Task: estimate the transition-state theory on optB88-vdW//r²SCAN+rVV10 (no better than guessing on published processes) result for the initial uptake of tricarbonyl(cycloheptatriene)molybdenum after the inhibitor bis(dimethylamino)dimethylsilane (100 Pa; a layer with a one-molecule gap in each cell wherever it stays) on bare Mo(110) vs. amorphous Si₃N₄ (4.3 nm⁻² NH₂, 4.3 nm⁻² NH) (precursor pressure of 10 Pa) (remark: r2SCAN+rVV10 missed its lab check on sticking probabilities; first steps on ideal surfaces, not a film's selectivity; one patch of a glass that a learned potential made; the slab has a lower form; this approach missed its lab check on selectivity; uptake on Mo(110) may be too high).
Answer: log10 of the uptake rate on Mo(110) over that on Si3N4 (150 °C) 12.3, log10 of the uptake rate on Mo(110) over that on Si3N4 (250 °C) 11.0 and log10 of the uptake rate on Mo(110) over that on Si3N4 (350 °C) 10.1